First-principles data

formula, symmetry, case, theory, remark, result
diamond (C), -, Pb_{C} center, HSE06 hybrid DFT, not converged with the cell's size, emission FWHM at 300 K for electron capture in charge state +1 0.38 eV
4H-SiC, P63mc, "Rh on Si's site, on the 2b site with 4 C neighbours at a mean 1.89 Å", HSE06 hybrid DFT, -, luminescence band width at 300 K for capture of a hole by the defect with charge 0 0.41 eV